Simulation summary

According to rev-vdW-DF2, a van der Waals bilayer of WSSe in AbA BcB registry with the Se sides of its two Se-W-S layers facing each other (stacking written from the bottom layer up, anion sites capitalized, field D/ε0 applied normal to the layers, positive toward the top, no relaxation in the field, top vacuum referenced to bottom vacuum after subtracting the applied potential ramp) (remark: not checked against measurements) has a dipole potential step at E_ext = 2 V/nm of 2129.3 mV.